Calculated properties

## H₂O(ads) → OH(ads) + H(ads) on Mo(321) at a CO precoverage of 9.0 nm⁻², simulation cell of 1.11 nm² in the surface plane
harmonic transition-state theory on r2SCAN+rVV10//rev-vdW-DF2 results
remark: the same calculation in rev-vdW-DF2 missed its lab check on clean surfaces' barriers; the layer has a lower arrangement that the search missed; the layer rearranges into a higher form than its reference, and a lower one may exist; the search may have missed a lower arrangement of the layer; any barrier to entering the layer is left out
log10 of the reactive sticking coefficient at 300 °C, neglecting site blocking by the layer: -1.4

## reaction Ru(CH2CHCH2)2(cod)* → Ru(CH2CHCH2)(CH2CCH2)(cod)* + H* on Ru(0001) precovered with 1.9 CH2CHCH2 per nm², 1.59 nm² cell, cod: 1,5-cyclooctadiene
harmonic transition-state theory on rev-vdW-DF2 results
remark: this method missed its lab check on clean surfaces' barriers; any barrier to entering the layer is left out; may be too fast, as any rise to the separated fragments isn't counted
log10 of the reactive sticking coefficient at 300 °C, neglecting site blocking by the layer: 0.0